First-principles data

Formula & Space group & System & Theory & Result \\
\hline
Mo & Im-3m & H trapped at a vacancy, H next to 5 Mo & r2SCAN & shortest H-Mo distance 1.88 Å; distance of H from the nearest ideal Mo site (a vacated one) 1.26 Å \\
Mo3Si & Pm-3n & H trapped at a vacancy of Si, H next to 3 Mo & r2SCAN & shortest H-Mo distance 1.97 Å; distance of H from the nearest ideal Si site (a vacated one) 1.13 Å \\